With r2SCAN+rVV10, we obtain for a free-standing (0001) film of 7 cation layers cut from wurtzite (P63mc) ZnO (2×2 cell, with 2 × (OH⁻ added on the positive face and H⁺ added on the negative face), doped with 2 N for O and 1 O vacancy per 36 Å² cell, dopants in the middle layers) (remark: not checked against measurements) a mean Δ(bond vector) far from dopants of 0.02 Å.